Computed values

detailed balance with unit sticking on optB88-vdW//rev-vdW-DF2 predicts that AlBrCl<sub>2</sub> adsorbate on Al<sub>3</sub>Ta(110), Al-terminated (remark: the same calculation in rev-vdW-DF2 missed its lab check on binding energies) has a log10 of the desorption rate constant in s⁻¹ (200 °C) of -7.1, a log10 of the desorption rate constant in s⁻¹ (300 °C) of -2.9 and a log10 of the desorption rate constant in s⁻¹ (400 °C) of 0.0.
LC-ωPBE-D3(BJ)/SMD//B3LYP-D4 with no outer waters predicts that the aqueous half-reaction [WO2(OH)2(H2O)2] + H⁺ + e⁻ ⇌ [WO(OH)3(H2O)2] (remark: the same calculation in ωB97M-V/SMD missed its lab check; the method's mean absolute error on like measurements is 0.44 V) has a standard reduction potential vs SHE of -0.42 V.
r2SCAN+rVV10 gives the reaction SiMe2(NMe2)2 → SiMe2(NMe2)* + NMe2* (SiMe2(NMe2)2 = bis(dimethylamino)dimethylsilane) on amorphous HfO<sub>2</sub> with 6.7 OH/nm² (1.19 nm² cell) (remark: one patch of a glass that a learned potential made) a Si-O distance at the transition state (a bond that the reaction forms) of 1.79 Å, a N-Hf distance at the transition state (a bond that the reaction forms) of 2.33 Å, a Si-N distance at the transition state (a bond that the reaction breaks) of 2.39 Å and a lower bound on the transition state's imaginary frequency of 78 cm-1.
HSE06 ΔSCF on r2SCAN+rVV10 geometries predicts that a C atom (in CH2O; bonded to 2 H and O, and to O of the surface) of reacted HCHO (turned into CH3O2 (with OH from the slab, on Si)) on α-quartz SiO2(0001) with 9.7 geminal silanols per nm² (coverage 0.70 per nm²) (remark: not checked against measurements; other products may be lower) has a core-level C 1s binding-energy shift (relative to C bonded to 2 H and O in gaseous HCHO) of -0.74 eV.
r2SCAN+rVV10 gives hexafluoroacetylacetone (enol) adsorbed on a free monolayer of MoS2, with one top S in 16 missing (coverage 0.72 per nm², intact) a shortest nonbonded distance from adsorbate O to surface S of 3.30 Å.
r2SCAN+rVV10 gives one N2 molecule in vitreous Si<sub>4</sub>O<sub>5</sub>N<sub>2</sub> (at one cell's lowest site, centred 2.74 Å from the nearest atom of the undisturbed glass, closest contact N to O 2.71 Å) (remark: not checked against measurements; a learned potential made the glass) a solution energy (from the free gas, negative if bound) of -0.09 eV and a zero-point correction to the solution energy of 0.04 eV.
optB88-vdW//rev-vdW-DF2 gives CH2CH2CH2C adsorbed on Ru(0001) (remark: the same calculation in rev-vdW-DF2 missed its lab check) a formation energy (against CH4(g) and H2(g)) of 2.32 eV.
r2SCAN+rVV10//rev-vdW-DF2 predicts that the MoF<sub>5</sub>* + SiCl<sub>3</sub>* → MoF<sub>4</sub>* + SiCl<sub>3</sub>F* step on the (110) surface of Mo<sub>3</sub>Si with Si termination (remark: this method puts whole depositions too far uphill; a bond is so stretched that an adsorbate may be little more than its pieces) has a reaction energy (each species adsorbed separately) of 0.09 eV.
HSE06 on r2SCAN geometries predicts that an O atom (neighbours In at 2.09 Å (which has 5 O), In at 2.15 Å (5 O), In at 2.31 Å (5 O), In at 2.51 Å (5 O); 2.47 Å from the defect) at an O vacancy (charge +2; the missing O was bonded to 4 In; nearest metals In at 2.2 Å, In at 2.5 Å, In at 2.6 Å, In at 2.6 Å and In at 3.7 Å) in non-crystalline In–Ga–Zn oxide with [In]:[Ga]:[Zn] = 10:1:1 (remark: such values missed their lab check; a learned potential made the glass) has a quadrupole coupling C_Q of ¹⁷O of -4.07 MHz and a field-gradient asymmetry η of 0.80.
LAK on r2SCAN geometries gives an O atom (bonded to 1 In, 1 Ga and 1 Zn; 2.90 Å from the defect) at an O vacancy (charge +2; the missing O was bonded to 1 Ga and 2 Zn; nearest metals Zn at 2.2 Å, Ga at 2.3 Å, Zn at 2.5 Å, Zn at 3.1 Å and Ga at 3.7 Å) in low-density a-InGaZnO<sub>4</sub> model with ρ = 5.53 g·cm⁻³ (remark: such values missed their lab check; a learned potential made the glass) a quadrupole coupling C_Q of ¹⁷O of 4.64 MHz.
a collision-limit estimate on CCSD(T)//PBE0-D3(BJ) predicts that the gas-phase reaction AlCl(NMe2)2 → AlCl(NMe2) + NMe2 (remark: not checked against measurements) has a log10 of an upper bound on the high-pressure rate constant in s⁻¹ (200 °C) of -22.5, a log10 of an upper bound on the high-pressure rate constant in s⁻¹ (300 °C) of -15.1 and a log10 of an upper bound on the high-pressure rate constant in s⁻¹ (400 °C) of -9.9.
ωB97M-V/C-PCM//B3LYP-D4 with no outer waters predicts that the reaction of [MoO<sub>2</sub>(H<sub>2</sub>PO<sub>4</sub>)(OH)(H<sub>2</sub>O)<sub>2</sub>] with H<sub>3</sub>PO<sub>4</sub> in water to give [MoO<sub>2</sub>(H<sub>2</sub>PO<sub>4</sub>)<sub>2</sub>(H<sub>2</sub>O)<sub>2</sub>] and H<sub>2</sub>O (ligand, in any protonation state: phosphate) (remark: not checked against measurements, and ωB97M-V/SMD's mean absolute error on binding constants is 8.1 log units) has a log10 of the equilibrium constant at 25 °C of 0.6.
r2SCAN gives the 30-degree Shockley partial in CdTe (cadmium telluride) (space group #216) (Burgers vector 1/6⟨112⟩, line along ⟨110⟩, glide plane (111), core structure: shuffle set, without the glide set's core column, dipole array with cores 21 Å apart) (remark: not checked against measurements; the cell has little or no gap, so it may not be converged) a core energy (core radius b, mean of the Cd and Te cores) of 0.349 eV/Å and a line energy (core, elastic and stacking fault parts, mean of the Cd and Te cores) of 0.453 eV/Å.
RPBE//r2SCAN+rVV10 gives a rearranged form of hydroxylated hexagonal La2O3(0001), with OH, after replacing 0.8 OH per nm² by Br (1.20 nm² cell) a shift of the vacuum level from the unmodified surface (against the potential deep in the slab) of 0.39 eV.
ωB97M-V/SMD//B3LYP-D4 gives the third transition state in the aqueous cleavage of the Si-N bond of Si(NH2)3-NHSiH3 (a cluster model of silicon nitride) by water (helped by H2PO4⁻) (3 further explicit waters, etchant at 1 mol/L, associative path; at this point: H transfer) a Si-N Wiberg bond order (bond to the leaving group) of 0.54, an intrinsic atomic orbital charge on the central Si of 1.72 e and an intrinsic atomic orbital charge on the leaving N of -1.09 e.
binary-encounter-Bethe (BEB) theory on Hartree-Fock orbitals with an ωB97M-V threshold predicts that gaseous Li(allyl) (name: (allyl)lithium) (remark: not checked against measurements) has a peak total electron-impact ionization cross section of 10.1 Å² and an electron energy at the peak of the ionization cross section of 64 eV.